DFT results

Formula, Symmetry, System, Method, Work function [eV]
C54 TiGe2, -, "(131) face, terminated by TiGe2 over TiGe2", r²SCAN, 4.32
GdRhSi, "Pnma, No. 62", "(101) face, terminated by Gd2Si over Rh", r²SCAN, 2.73
Ti2Ni2GaSb, "I-42d, No. 122", "(001) face, terminated by 2 Ni over Ti", r²SCAN, 4.00
ErPtZn, "Pnma, No. 62", "(210) face, terminated by Pt over Er", r²SCAN, 3.78